r2SCAN run on YMgRh (Pnma) finished: electron-phonon coupling strength = 0.31, proportion of the total e-ph coupling strength λ carried by the three lowest-lying branches = 22 %, superconducting transition temperature = 0.00 K, anisotropic Tc = 0.00 K, γ (with electron-phonon mass enhancement) = 4.6 mJ/(K² mol of formula units), total DOS at the Fermi level (both spins) = 0.50 per eV per atom
r2SCAN + SOC run on LaMgCuP2 (P3m1), positive charge carriers (holes) (remark: The undoped crystal's own electrons and holes change the coefficient by 10 μV/K or more up to 10¹⁸ per cm³ at 600 K and up to 10¹⁹ at 900 K, and the second set's often at heavier doping and lower temperature too. Those values hang on the gap, and on giving electrons and holes the same relaxation time. r2SCAN usually makes a gap too narrow. HSE06 gives these bands a gap of 1.03 eV) finished: thermopower S with 1e+18 carriers/cm³ at 900 K = 95 uV/K, thermopower S with 1e+19 carriers/cm³ at 900 K = 406 uV/K, thermopower S with 1e+20 carriers/cm³ at 900 K = 275 uV/K, thermopower S with 1e+21 carriers/cm³ at 900 K = 125 uV/K
r2SCAN+rVV10 run on Ag2CuTaTe4 (P-42m) finished: mean on-site interatomic force constant (IFC) for Ag = 73 N/m, mean on-site interatomic force constant (IFC) for Cu = 89 N/m, mean on-site interatomic force constant (IFC) for Ta = 255 N/m, mean on-site interatomic force constant (IFC) for Te = 133 N/m
r2SCAN+U run on Na3TiCl6 (P2_1/c) (remark: without LO-TO splitting) finished: highest optical phonon frequency at Γ = 318 cm⁻¹